When the reactant complex of the gas-phase oxygen transfer Cu(acac) + N2O → CuO(acac) + N2 (singlet; acac: acetylacetonate) is calculated with ωB97X-D3(BJ), the length of the N–O bond that is cleaved in the reaction is 1.18 Å, the MBO(N–O) for the bond broken during the reaction is 1.85, the Cu-O bond distance (bond that forms during the reaction) is 4.18 Å and the Mayer bond order (MBO) of the Cu–O bond created during the reaction is 0.03.
We ran PBEsol ΔSCF on r2SCAN+rVV10 geometries on a C atom (bonded to H and 2 C) of intact adsorbed acetylacetone (enol) on hydroxyl-terminated alpha-Al₂O₃(11̄02) with 4.1 terminal and 4.1 bridging OH groups per square nanometer (coverage 0.82 × 10¹⁴ cm⁻²) (remark: at best metastable, as a reacted form is lower) and found that its binding energy E_b of the carbon 1s level with respect to the vacuum level of the surface without adsorbates (calibrated to one measured line) is 289.84 eV.
When a Si atom (bonded to 3 O at 1.60 to 1.65 Å and 1 Si at 2.58 Å; 1.4 Å from the defect's centre; 3.4 Å into the amorphous SiO2 from the interface) at an O vacancy (charge 0; 3.1 Å into the amorphous SiO2 from the interface) in a stack of amorphous Hf0.5Zr0.5O2 on amorphous SiO2 is calculated with PBEsol ΔSCF on HSE06 geometries (remark: atoms' shifts narrowly missed their lab check; one small model of the interface; the frozen core made Si's shifts 12% too large in test molecules), the Si 2p CLS vs. mean BE inside defect-free a-SiO₂ is -0.37 eV, the initial-state Si 2p CLS vs. the mean line of the defect-free a-SiO₂ interior is 0.30 eV and the Si 2p CLS, screening part (ref. mean line inside defect-free a-SiO₂) is -0.67 eV.
When Pd in place of one Al atom 5.3 Å below the Al-terminated Al3Ta(110) surface is calculated with RPBE on rescaled rev-vdW-DF2 geometries (remark: the same calculation in rev-vdW-DF2 missed its lab check on pure metals), the E_sub (Pd replacing Al, solid Pd and Al as references) is -0.29 eV.
We ran LAK with a full core hole on r2SCAN geometries on an O atom (neighbours In at 2.04 Å (which has 5 O), Zn at 2.06 Å (5 O), Zn at 2.12 Å (4 O), In at 2.13 Å (5 O)) in a-In-Zn-O (cation ratio In:Zn = 1:2) (pristine structure from quench run 2, 1 eV line broadening, absolute energy scale set by the measured peak of ZnO) (remark: not checked against measurements; a learned potential made the glass) and found that its O K-edge σ_abs at peak 1 of 5 is 0.87 Mb, its O K-edge absorption cross section at the 2nd of 5 peaks is 0.95 Mb, its O K-edge absorption cross section at the 3rd of 5 peaks is 0.83 Mb, its σ_peak (O K-edge, peak 4 of 5) is 0.44 Mb and its σ_peak (O K-edge, peak 5 of 5) is 0.39 Mb.
We ran r2SCAN+rVV10//rev-vdW-DF2 on SiCl₂F* → SiCl₂* + F* on the Si/Ti-terminated C54-TiSi₂(131) surface (lattice parameters a < b < c) (remark: the same calculation in rev-vdW-DF2 missed its lab check; no saddle, as the path falls straight to the products; further bonds break past the saddle) and found that its barrier along the proposed path, relative to the adsorbed reactant is 0.08 eV.
When the MoO₂Cl₂* + SiI₃* → MoO₂Cl* + SiClI₃* step on the (110) surface of Mo₅Si₃ with Si termination is calculated with RPBE//rev-vdW-DF2 (remark: close to its periodic image, so may depend on the cell's size; the barrier may be far too high, as the top wasn't joined to the reactant; no saddle, as the path falls straight to the products), the maximum energy along the proposed reaction path, relative to the separately adsorbed reactants is 0.08 eV.
When the removal of NH₃ from gaseous Cr(CO)₅(NH₃) to leave Cr(CO)₅ is calculated with B2GP-PLYP-D3(BJ)//ωB97X-D3(BJ) (remark: not checked against measurements), the ΔE_diss(0 K) is 1.41 eV.
When the reaction HF* + O* → OH* + F* on Ir(100) is calculated with RPBE//rev-vdW-DF2 (remark: no saddle was found on the path; the top lies below the separated reactants or products), the maximum energy along the proposed reaction path, relative to the separately adsorbed reactants is -0.12 eV.
We ran RPBE-D3//r2SCAN+rVV10 on Si₂Cl₆ adsorbate on F-modified α-cristobalite SiO₂(101) (F: 4.9 nm⁻²) (intact molecule, surface coverage 0.61 nm^-2) (remark: not checked against measurements) and found that its adsorbate binding energy E_b (more negative = stronger binding) is -0.40 eV.
We ran ωB97M-V//ωB97X-D3(BJ) on gaseous PdF(hfac)⁻ (anion of: fluoro(hexafluoroacetylacetonato)palladium) and found that its ground-state multiplicity is 2.
We ran RPBE on diffusion of platinum-site rhenium via platinum vacancies in face-centered cubic Pt (path: the lowest for long-range travel) and found that its migration barrier is 2.49 eV.
We ran PW6B95-D3(BJ)//ωB97X-D3(BJ) on the Si(OCH₂)(OCH₃)₃···OH product complex formed by gas-phase abstraction from Si(OCH₃)₄ by atomic oxygen (2S+1 = 3) (remark: not checked against measurements) and found that its enthalpy minus the summed enthalpies of the isolated reactants, all at 298 K is -43.3 kJ/mol.
When a C atom (bonded to H and 2 N; C-N 1.32 to 1.34 Å) of intact adsorbed 1,2,4-triazole on bare Co(0001) (coverage 1.19 per nm²) is calculated with r2SCAN ΔSCF on r2SCAN+rVV10 geometries (remark: its lab check passed, but had no case like this; a charge-transfer final state, so the main line may lie higher), the BE(C 1s) relative to the Fermi edge with single-line experimental calibration is 286.35 eV.
We ran r2SCAN+rVV10 on rescaled rev-vdW-DF2 geometries on the H_Rh defect 0.2 Å beneath the Al/Rh-terminated (110) surface of RhAl (side-of-vacancy site for H, vacancy formation energy included) (remark: the same calculation in rev-vdW-DF2 missed its lab check on pure metals) and found that its ΔE_sub for H replacing Rh, gas-phase ½ H₂ and solid Rh references is 1.28 eV and its ΔE_seg (this site minus the equivalent site at 4.3 Å depth) is -1.61 eV.
When *CH₃NC(CH₃)NCH₂ + *O → *CH₃NC(CH₃)NCH + *OH on Cu(111) is calculated with optB88-vdW//rev-vdW-DF2 (remark: not checked against measurements), the Δ_rE for separately adsorbed species is 0.02 eV.
We ran binary-encounter-Bethe (BEB) theory on G0W0 levels//ωB97X-D3(BJ) on gaseous AlHPh (name: hydrido(phenyl)aluminium) (remark: not checked against measurements) and found that its total electron impact ionisation cross-section at 8 eV is 0.0568 Å², its total electron impact ionisation cross-section at 10 eV is 0.692 Å², its total electron impact ionisation cross-section at 12 eV is 1.93 Å², its total electron impact ionisation cross-section at 15 eV is 4.30 Å², its total electron impact ionisation cross-section at 20 eV is 8.41 Å² and its total electron impact ionisation cross-section at 30 eV is 13.9 Å².
We ran HISS on Al-deficient site (V_Al) with 2 H added, close to the a-Al₂O₃/a-InGaZnO₄ interface (at a depth of 1.8 Å in amorphous Al₂O₃ from interface 1) (remark: one site in one model; includes a wider rearrangement of the stack; not checked against measurements) and found that its binding energy of 2 H relative to free atoms (positive = bound), with the Fermi level at the conduction band minimum of amorphous InGaZnO₄ is 7.08 eV.
When a Zn atom (bonded to 4 O; 2.60 Å from the defect) at an O vacancy holding two H (charge +2; as one H on metal and a hydroxyl; the missing O was bonded to 1 In, 1 Ga and 2 Zn; nearest metals Zn at 1.9 Å, Zn at 2.0 Å, Ga at 2.2 Å, In at 2.4 Å and Ga at 3.5 Å) in amorphous In-Ga-Zn oxide (In:Ga:Zn = 1:4:1) is calculated with r2SCAN (remark: such values missed their lab check; a learned potential made the glass; the structure isn't a minimum in HSE06), the QCC C_Q for Zn-67 is 37.8 MHz and the EFG asymmetry parameter η is 0.37.
We ran r2SCAN molecular dynamics on one impact of a neutral 25 eV Ne atom on Si(100)-(2×1) surface with all dimers doubly occupied by Br (one per dimer atom) (along the normal, straight-in line passing 0.93 Å from Br (z = +2.1 Å) and 0.70 Å from Si (z = 0), z from the top, slab at 0 K, when the projectile feels its largest force) (remark: one trajectory, not a mean) and found that its net force on the projectile is 37.0 eV/Å, its projectile distance to the closest bromine atom is 1.46 Å, its projectile depth below the topmost host atom (negative if above) is -3.07 Å and its kinetic energy of the projectile is 11.21 eV.
We ran ωB97X-D3(BJ) on the CrO₂Cl₂ + AlH(CH₃)₂ → CrH(O)₂Cl + Al(CH₃)₂Cl TS (ligand exchange, gas phase) (spin multiplicity 1, reaction step 1/2) and found that its Al-Cl bond distance (bond that forms during the reaction) is 2.62 Å and its Mayer bond order (MBO) of the Al–Cl bond created during the reaction is 0.22.
When Al(C2H5)2Cl adsorbed on Al/Cu-terminated θ-CuAl2(101) is calculated with r2SCAN+rVV10//rev-vdW-DF2 (remark: the same calculation in rev-vdW-DF2 missed its lab check), the adsorption energy ΔE_ads (exothermic negative) is -1.68 eV and the formation energy ΔE_f with respect to solid aluminum and gaseous CH₄, HCl and H₂ is 0.34 eV.
When substitutional arsenic on the nitrogen site paired with substitutional calcium on the gallium site in hexagonal GaN (charge +2, spin 1/2, about C1 symmetry, nucleus: Ga with 3 N at 1.88 to 1.89 Å, 2.79 Å from the atom with the most spin) is calculated with DD-PBE0 on HSE06 geometries, the ⁶⁹Ga quadrupolar coupling constant C_Q is 89.2 MHz and the net spin within the atom's Voronoi cell is 0.025 electrons.
We ran HISS on substitutional fluorine on the oxygen site paired with a vacancy on the gallium sublattice in monoclinic Ga₂O₃ (mean bond lengths 1.84 Å to the 4 O neighbours of the Ga site and 1.91 Å to the 3 Ga neighbours of the O site, net magnetization 3 μB at charge +1 and 2 μB at charge 0, metastable configuration of charge 0) (remark: the spin is unsure) and found that its ΔQ (+1/0) is 2.57 amu^½ Å and its maximum displacement of any atom between the q = +1 and q = 0 geometries is 0.15 Å.
We ran ωB97M-V//r2SCAN+rVV10 on the reaction Sn* + 4 F* + 4 HCOOH(g) → Sn vacancy + Sn(HCOO)4(g) + 4 HF(g) at a top Sn atom (originally bonded to 5 O and 1 F) on SnO₂(110) (rutile, fluorinated, F coverage 9.3 nm⁻²) (1.29 nm² supercell) (remark: r2SCAN+rVV10 missed its lab check on which materials etch; sensitive to the slab's thickness) and found that its overall reaction energy, normalised to the number of atoms removed is 5.58 eV.
When randomly placed Mg atoms on Ta sites in Ta [Im-3m] (6.0 per 100 lattice sites) is calculated with r2SCAN on PBEsol geometries, the rough proportion of the projected density of states (PDOS) at the Fermi energy due to tantalum is 100 % and the rough proportion of the projected density of states (PDOS) at the Fermi energy due to magnesium is 0.0 %.
When an O atom (bonded to 1 In and 3 Zn; 3.16 Å from the defect) at an O vacancy holding two H (charge 0; as one H on metal and a hydroxyl; the missing O was bonded to 2 In and 1 Ga; nearest metals Ga at 1.9 Å, In at 2.3 Å, In at 2.5 Å, Zn at 3.2 Å and Zn at 3.8 Å) in amorphous In-Ga-Zn oxide (In:Ga:Zn = 5:1:6) is calculated with r2SCAN (remark: such values missed their lab check; a learned potential made the glass; it may ionize in a larger cell), the nuclear quadrupole coupling constant C_Q of ¹⁷O is -2.93 MHz and the EFG asymmetry parameter η is 0.29.
When gaseous W(CO)5(py) (name: pentacarbonyl(pyridine)tungsten) is calculated with ωB97M-V//ωB97X-D3(BJ) (remark: not checked against measurements; far from the other functionals), the IE_v is 7.07 eV and the IP_ad is 6.86 eV.
We ran r2SCAN on diffusion of the W vacancy along the (112)[1-10] symmetric tilt grain boundary in C11b WSi2 (remark: not checked against measurements) and found that its activation energy for migration along [11̄0] is 3.93 eV.
When a Zn atom (bonded to 4 O; to 5 O without the defect; 2.32 Å from the defect) at an O vacancy holding one H (charge +1; as H on metal; the missing O was bonded to 1 In and 3 Zn; nearest metals Zn at 2.0 Å, In at 2.2 Å, Zn at 2.3 Å, In at 3.0 Å and Zn at 3.1 Å) in amorphous In-Zn oxide (In:Zn = 1:1) is calculated with HSE06 on r2SCAN geometries (remark: such values missed their lab check; a learned potential made the glass; includes a lasting rearrangement of the glass), the QCC C_Q for Zn-67 is 26.2 MHz.
When the palladium interstitial in WC [P6̄m2, No. 187] is calculated with optB86b-vdW on r2SCAN geometries (remark: not checked against measurements), the dissolution energy of Pd, referenced to bulk Pd is 11.29 eV.
We ran ωB97M-V/SMD//B3LYP-D4 with no outer waters on the reaction [Cd(C₂H₃O₂)(H₂O)₆]⁺ + C₂H₃O₂⁻ ⇌ [Cd(C₂H₃O₂)₂(H₂O)₃] + 3 H₂O in aqueous solution (ligand, in any protonation state: acetate) (remark: this method missed its lab check; the method's mean absolute error on like measurements is 9.3 log units) and found that its log10 of the stability constant at 25 °C is 9.3 and its standard-state reaction Gibbs free energy (25 °C) is -53.3 kJ/mol.